Computed values

formula & case & functional & remark & result \\
\hline
methylated amorphous SiO2 (a model of SiOCH), with 2.8 Si-CH3 and 1.4 OH per nm² & reaction O-H* + Ru(acac)2(CO)2 → O-Ru(acac)(CO)2* + Hacac (Ru(acac)2(CO)2 = bis(acetylacetonato)dicarbonylruthenium) at a full inhibitor layer of (dimethylamino)trimethylsilane (bound by SiMe3(NMe2) + H* → SiC3H9* + C2H7N; 0.7 per nm²), 1.45 nm² cell & r2SCAN+rVV10 & not checked against measurements; from a constrained structure, not a true saddle; one patch of a glass that a learned potential made; the slab may have a lower form; the top may be a constrained point on the way into the layer & apparent activation energy relative to the separated reactants 1.24 eV; ΔETS, inhibited minus uninhibited surface, each at its best site 0.94 eV \\
pristine Ru(0001) & reaction Ta(NMe2)5 → Ta(NMe2)4* + NMe2* (Ta(NMe2)5 = pentakis(dimethylamido)tantalum) at a full inhibitor layer of aniline (bound by aniline → C6H6N* + ½ H2; 1.9 per nm²), less one molecule per cell,, 1.57 nm² supercell & optB88-vdW//r2SCAN+rVV10 & not checked against measurements; an unconfirmed saddle & apparent activation energy relative to the separated reactants -0.24 eV; transition-state energy relative to the adsorbed state 1.13 eV; ΔETS, inhibited minus uninhibited surface, each at its best site 1.31 eV \\